Calculated properties

According to PBE, the N_{C} defect in a sheet of C (on 1 of 54 sublattice sites) (remark: doubtful) has a work function φ of 3.9 eV.